Computed values

Q: What does DFT-r2SCAN give for Zn6Mn (space group R-3m, #166)?
A: The average Bader volume per Mn atom is 12.6 Å3 and the average Bader volume per Zn atom is 15.2 Å3.